Computed values

According to r²SCAN+rVV10, CdCl2 (2L) (remark: this method failed a lab check: normal stiffness) has an out-of-plane interlayer stiffness of 40.8 GPa/nm. At the r²SCAN+rVV10 level, Mg2Ga2Se5 (2L) shows an out-of-plane interlayer stiffness of 38.4 GPa/nm, an interlayer shear stiffness of 10.4 GPa/nm and a van der Waals gap (nucleus to nucleus) of 3.272 Å. According to r²SCAN+rVV10, Bi4Te3Se3 (2L) has an out-of-plane interlayer stiffness of 34.0 GPa/nm, an interlayer shear stiffness of 15.6 GPa/nm and a van der Waals gap (nucleus to nucleus) of 2.937 Å. At the r²SCAN+rVV10 level, bilayer ZrNCl (remark: this method failed a lab check: normal stiffness) shows an out-of-plane interlayer stiffness of 48.8 GPa/nm.